{"compound": "YSc2N3", "space_group": "P-3m1", "method": "r²SCAN+rVV10", "net spin moment [Bohr magnetons per atom]": 0.00}
{"compound": "As1 O1 Sb1 Sr4", "space_group": "#107", "method": "r²SCAN+rVV10", "net spin moment [Bohr magnetons per atom]": 0.00}
{"compound": "Ti2CuSb3", "space_group": "P-4m2", "method": "r2SCAN", "remark": "the magnetic order is undecided", "net spin moment [Bohr magnetons per atom]": 0.07}
{"compound": "Ir2 La1 Si2", "space_group": "#139", "method": "r2SCAN", "net spin moment [Bohr magnetons per atom]": 0.00}
{"compound": "cubic potassium hexachlorostannate", "space_group": "#225", "method": "r²SCAN+rVV10", "net spin moment [Bohr magnetons per atom]": 0.00}
{"compound": "Co4 Pt3", "space_group": "#139", "method": "r2SCAN", "net spin moment [Bohr magnetons per atom]": 1.25}
{"compound": "Cu1 Fe1 La2 O6", "space_group": "#148", "method": "r2SCAN", "net spin moment [Bohr magnetons per atom]": 0.30}
{"compound": "Cs4 Se9 Sn3 Sr1", "space_group": "#146", "method": "r²SCAN+rVV10", "net spin moment [Bohr magnetons per atom]": 0.00}